First-principles data

Q: What does r2SCAN+rVV10 give for W(NtBu)2(NMe2)2 adsorbed on Si(100)-(2×1), with one NH2 and one H on each dimer, and every NH2 on the same side of the row (coverage 0.42 per nm², intact)?
A: The d_min(W_ads···H_surf), nonbonded is 3.10 Å.

Q: What does r2SCAN+rVV10 give for WF₆ on the GaN(10-10) surface, terminated by F on the outermost Ga and H on the outermost N, one per atom (associative (non-dissociative) adsorption at 1.01 nm⁻²)?
A: The d_min(W_ads···H_surf), nonbonded is 3.31 Å and the largest change in W-F bond length on adsorption is 0.023 Å.